unsupported (100) nanosheet comprising 6 cationic layers of orthorhombic Pca21-ZrO2, polar axis c, 1×2 cell, bare, doped with 1 Nb for Zr and 1 N for O per 51 Å² cell, dopants in the outermost cation layer / one-shot HSE06 on r2SCAN+rVV10 orbitals and geometries (remark: not checked against measurements) / solution energy (taking up monoclinic NbON and giving off monoclinic ZrO2): -0.192 eV per Nb
freestanding (001)-oriented monoclinic HfO2 (P21/c) thin film with a thickness of 6 cation layers, 2×1 cell, bare, doped with 1 Nb for Hf and 1 N for O per 53 Å² cell, dopants in the second cation layer / r2SCAN+rVV10 (remark: not checked against measurements) / solution energy (taking up monoclinic NbON and giving off monoclinic HfO2): 0.467 eV per Nb / change on doping in the vacuum-level step (face near the dopants minus far face): -0.15 eV